Simulation summary

When rhombohedral Mo₂MnBaO₈ in R3̄ is calculated with r2SCAN+U, the Pugh ratio (K/G) is 2.04, the longitudinal elastic wave velocity (vl) is 4.08 km/s, the shear sound velocity is 2.22 km/s, the mean sound velocity vm is 2.48 km/s, the Debye temperature (ΘD) is 301 K and the minimum phonon thermal conductivity is 0.79 W m-1 K-1.